Simulation summary

Within PET-OMat-S (machine-learned potential), the (100) surface of Au3AgIn5 (I-4m2) (9.2 Å film) is found to have a surface energy of 0.52 J/m².

Within DFT (r2SCAN), an In substitutional on Al (In_Al) in Ti5Al2C3 (R-3m) (x_In = 16.7%) is found to have a density of states within about 0.4 eV of the Fermi level of 0.327 states/eV per atom.

Within hybrid DFT (HSE06), the (110) Mg3Sc4Hf surface (P4/mmm) (4.5 Å thick film) is found to have a computed band gap of 0.00 eV.

The (11-20) surface of CoAg2Cu (R3m) (5.4 Å film) was studied in DFT (PBEsol), where its surface energy equals 1.35 J/m².

Within r²SCAN+rVV10, a neutral vacancy on the Ge sublattice (V_Ge) (site 6 of 9) in ordered Ge0.5625Si0.4375 (R3m) (48-site supercell, μ_Ge at the Ge-rich limit) (remark: doubtful) is found to have a defect formation energy of 2.69 eV.

Within hybrid DFT (HSE06), a neutral Ti vacancy (site 1 of 3) in Ti5Pt3 (Cmmm) (32-atom cell) is found to have a density of states within about 0.4 eV of the Fermi level of 0.799 states/eV per atom.

the (11-20) CsLaTe2 surface (R-3m) (9.4 Å thick film) was studied in r²SCAN+D3(BJ)-ATM, where its ionization potential equals 4.42 eV.

Within DFT (r2SCAN), ZrCuSi2 (P4/nmm) is found to have a density of states within about 0.4 eV of the Fermi level of 0.342 states/eV per atom.